Simulation summary

Calculations on silicon on the oxygen site in quartz-type germania with HSE06 (remark: this charge state isn't settled) yield a shortest Si–O bond length, q = +1 of 1.60 Å, an off-center displacement of Si (charge state +1) of 2.41 Å, a shortest Si–O bond length, q = 0 of 1.61 Å and an off-center displacement of Si (charge state 0) of 2.30 Å.
Calculations on an O atom (bonded to 1 Ga and 2 Zn at 1.82 to 1.90 Å) in amorphous InGaZnO4 (cooled at 3 K/ps) (defect-free, quenched sample 2) with r2SCAN with semicore states (remark: such values missed their lab check; a learned potential made the glass) yield a ¹⁷O quadrupole coupling constant (C_Q) of 3.52 MHz.
With HSE06 + transition-state theory with r2SCAN prefactors, we obtain for O-vacancy defect in a-In-Ga-Zn-O of metal composition In:Ga:Zn = 3:1:1 (atomic) (mean over sites) (remark: a learned potential made the glass; not checked against measurements) a log10 k_hop(100 °C) in s⁻¹, minimum-Em vacancy jump, vacancy charge +2 of 5.3, a log10 k_hop(250 °C) in s⁻¹, minimum-Em vacancy jump, vacancy charge +2 of 7.4 and a log10 k_hop(400 °C) in s⁻¹, minimum-Em vacancy jump, vacancy charge +2 of 8.7.
With rev-vdW-DF2 with spin-orbit coupling, we obtain for a 5-layer stack of WSe2 in AbA CaC BcB CaC AcA stacking (sites lettered from the bottom, anions in capitals) (remark: not checked against measurements) a valence-band maximum (VBM) at K vs. vacuum above the slab of -5.032 eV, a fraction of the VBM state localized on layer 1 from the bottom of 99 %, a fraction of the VBM state localized on layer 2 from the bottom of 1 %, a fraction of the VBM state localized on layer 3 from the bottom of 0.00 %, a fraction of the VBM state localized on layer 4 from the bottom of 0.00 % and a fraction of the VBM state localized on layer 5 from the bottom of 0.00 %.
With r2SCAN, we obtain for interstitial H in amorphous In-Ga-Zn oxide (In:Ga:Zn = 10:1:1) (remark: a learned potential made the glass; not checked against measurements; the RPA puts such levels lower in energy; some of its traps are shallow in r2SCAN, and may ionise in a larger cell) a spread (σ) between samples of the ε(+1/-1) level, each charge at its own most stable site of 0.12 eV.
Calculations on Ni substituting for Si at the asymmetric 104° grain boundary (2 -3 5)/(-1 0 -1) in MnP-type NiSi (lowest arrangement found, 1.58 antisite atoms per nm²) with RPBE (remark: not checked against measurements; may depend on the cell's size) yield a mean segregation energy per antisite atom (segregated state minus substitutional state in bulk NiSi) of -1.74 eV.
Calculations on atomic O adsorbed on α-cristobalite SiO2(101) with 4.9 single silanols per nm² (coverage 0.61 per nm²) with RPBE-D3//r2SCAN+rVV10 (remark: the same calculation in r2SCAN+rVV10 missed its lab check; at best metastable, as a reacted form is lower in r2SCAN+rVV10; a bond of the surface opens) yield a ΔE_ads (negative means binding) of -1.08 eV and an adsorption energy relative to ½ O2 of 1.81 eV.
With PBEsol, we obtain for the band of the bend of H bonded to two Si (one mode per cell) at the reacting site after the step SiH2Cl* → SiH* + HCl(g) (at two bonded surface atoms (Si-SiH2Cl and Si-H)) on otherwise H-passivated (110) surface of Si (1.3 nm² cell) (remark: the product may have lower forms) a harmonic frequency ω of 682 1/cm.
With LAK on r2SCAN geometries, we obtain for an O atom (bonded to 1 Ga and 3 Zn at 1.91 to 2.11 Å) in amorphous oxide with a metal composition of In:Ga:Zn = 1:3:6 (defect-free, quenched sample 4) (remark: such values missed their lab check; a learned potential made the glass) a ¹⁷O quadrupole coupling constant (C_Q) of -2.65 MHz.
With B2GP-PLYP-D3(BJ)//ωB97X-D3(BJ), we obtain for the gas-phase dissociative electron attachment e⁻ + RhOF → RhF + O⁻ (remark: not checked against measurements) a 0 K thermochemical limit for the reaction of 2.96 eV.
Calculations on a C atom (in C2H5Zn; bonded to 3 H and C) of reacted ZnEt2 (split into C2H5Zn (on As) and C2H5 (on Ga)) on bare, unpassivated (110) GaAs (coverage 0.74 per nm²) with r2SCAN ΔSCF on r2SCAN+rVV10 geometries (remark: not checked against measurements; other products may be lower) yield a core-level C 1s binding-energy shift (relative to C bonded to 3 H and C in gaseous ZnEt2) of -1.03 eV, an initial-state part of the C 1s shift (relative to C bonded to 3 H and C in gaseous ZnEt2) of 0.58 eV and a final-state (screening) part of the C 1s shift (relative to C bonded to 3 H and C in gaseous ZnEt2) of -1.61 eV.
With ωB97M-V//r2SCAN+rVV10, we obtain for the reaction SiHCl3(g) → SiCl3* + H* (dissociative adsorption; SiCl3 goes to the C atom and H to the Si atom) at an atom of a step's edge and a top atom bonded to it (bare Si and bare C) on bilayer-stepped 4H-SiC(000-1), otherwise H-saturated (2.62 nm² cell) (remark: r2SCAN+rVV10 missed its lab check on barriers) an activation energy with respect to the adsorbed reactant of 0.30 eV, a saddle-point energy relative to the separated reactants of -0.34 eV, a reverse activation barrier Ea(rev) of 3.08 eV and an effective energy barrier (largest climb from any state to any later state on the path) of 0.30 eV.
Calculations on monoclinic (P21/c) HfO2 with Ti on 25% of the cation sites (stress-free, one quasi-random Hf24Ti8O64 cell) with r2SCAN+rVV10 yield a theoretical density of 8.938 g/cc and an ω_eff of the polar phonons of 329 1/cm.
With r2SCAN+rVV10//rev-vdW-DF2, we obtain for iPr-amd adsorbed on Al/Ni-terminated NiAl(110) (iPr-amd: N,N'-diisopropylacetamidinate) (remark: the same calculation in rev-vdW-DF2 missed its lab check) a ΔEf (vs. CH4(g), NH3(g), H2(g)) of 6.23 eV.
With PBEsol, we obtain for randomly distributed Si vacancies in palladium silicide (P-62m) (3.2 per 100 lattice sites, or 10% of the Si sites) (remark: many defects may have changed form on relaxing) a minimum Si–Si nearest-neighbor distance of 3.10 Å, a minimum Si–Pd nearest-neighbor distance of 2.32 Å and a minimum Pd–Pd nearest-neighbor distance of 2.66 Å.
Calculations on the dissociation of IrH2Cl2 into IrH2Cl and Cl in the gas phase with B2GP-PLYP-D3(BJ)//ωB97X-D3(BJ) (remark: not checked against measurements) yield a bond cleavage energy at 0 K of 3.40 eV.
Calculations on the aqueous cleavage of the Si-O bond of SiF2-O in the ring SiF2O(SiH2O) (a cluster model of strained SiO2) by water (3 further explicit waters, in pure water, associative path) with LC-ωPBE-D3(BJ)/SMD//B3LYP-D4 (remark: this method missed its lab check; no saddle was found, so a constrained structure stands in for it; in ωB97M-V/SMD it lies below a neighboring minimum, so is no barrier from that side) yield a ΔG‡(TS1) vs. separated reactants (Si–O formation, 25 °C) of 25.7 kJ mol⁻¹.
Calculations on HfO2 (polar orthorhombic Pca2₁) doped with Mg on 6.25% of the cation sublattice and charge-balanced by vacancies on 3.12% of O sites ((111) film at +2% biaxial strain, one quasi-random Hf30Mg2O62 cell, single domain, axis 1 the long one and 3 along the polarization as counted from fluorite) with PBEsol (remark: not checked against measurements) yield a piezoelectric constant e33 of -0.75 C/m², a piezoelectric constant e31 of -1.14 C/m², a piezoelectric constant e32 of -1.12 C/m², a piezoelectric constant e15 of 0.02 C/m² and a piezoelectric constant e24 of 0.80 C/m².
With r2SCAN+rVV10, we obtain for SiMeCl3 adsorbed on TiN(111), with a full layer of NH in the places of the next N (coverage 1.08 per nm², intact) (remark: an idealized termination) a sum of the net atomic Bader charges over the adsorbate of -0.01 e and a Δφ upon adsorption of 0.35 eV.
Calculations on W interstitial in a-TiN (relaxed from the largest voids, mean over sites) with r2SCAN (remark: not checked against measurements; a learned potential made the glass; the glass settled further at some sites) yield a solution energy relative to bulk W of 1.56 eV.
Calculations on gaseous Ru(Me-amd)2(CO) (name: carbonylbis(N,N'-dimethylacetamidinato)ruthenium) with ωB97X-D3(BJ) yield a shortest central atom–ligand distance d(Ru–N) of 2.082 Å, a center-to-ligand d_max(Ru–N) of 2.099 Å, a Ru–C interatomic distance (central atom to ligand) of 1.756 Å, a smallest C–Ru–N valence angle of 96 degrees, a largest angle subtended at Ru by C and N of 99 degrees and a smallest N–Ru–N bond angle of 62 degrees.
With r2SCAN+rVV10, we obtain for aluminum–cerium co-doped tetragonal HfO2 (P42/nmc), on 6.25% and 3.12% of cation sites respectively, with 1.56% of O sites vacant as compensation (stress-free, one quasi-random Hf29Al2CeO63 cell) (remark: the tetragonal cell is distorted, and is tetragonal only on average) an average Bader charge per Al atom of 2.58 e, an average Bader charge per Hf atom of 2.73 e, an average Bader charge per Ce atom of 2.42 e and an average Bader charge per O atom of -1.38 e.
With r2SCAN-D4/SMD//B3LYP-D4, we obtain for the aqueous-phase reaction between HF2⁻ and SiH(OH)2–OSiH3 (hydrogen silsesquioxane cluster model) that breaks the Si–O bond (3 further explicit waters, etchant at 1 mol/L, associative path) (remark: this method missed its lab check) a ΔGRC relative to isolated reactants (T = 25 °C) of 4.8 kJ mol⁻¹, a ΔG‡(TS1) vs. separated reactants (Si–F formation, 25 °C) of 30.3 kJ mol⁻¹, a free energy of the adduct intermediate relative to the isolated reactants at 25 °C of 20.8 kJ mol⁻¹, a Gibbs free energy of TS2 (Si–O bond cleavage with H transfer) relative to the separated reactants at 25 °C of 23.9 kJ mol⁻¹ and a ΔG(separated reactants → product complex) at 25 °C of -1.0 kJ mol⁻¹.
Calculations on the Xe–Bi pair (neutral atoms, isolated) (lowest electronic state found) with scalar-relativistic r2SCAN yield a HOMO eigenvalue at an interatomic distance of 2.6 Å of -3.70 eV, a HOMO eigenvalue at an interatomic distance of 2.8 Å of -3.74 eV, a HOMO eigenvalue at an interatomic distance of 3 Å of -4.23 eV, a HOMO eigenvalue at an interatomic distance of 3.25 Å of -4.71 eV, a HOMO eigenvalue at an interatomic distance of 3.5 Å of -5.04 eV and a HOMO eigenvalue at an interatomic distance of 3.75 Å of -5.25 eV.